First-principles data

Formula	Space group	Functional	Result
La5PtZn4	P4/mmm, no. 123	r²SCAN	bulk modulus 55 GPa
Cd2MnSe3	Cc, no. 9	r2SCAN+rVV10 shifted to the HSE06 gap	calculated onset above band gap 0.05 eV; onset of direct absorption at 10 per μm 3.35 eV; direct absorption at 589 nm 1.3 per μm; efficiency of an ideal solar cell 0.5 μm thick by direct absorption 20.3 %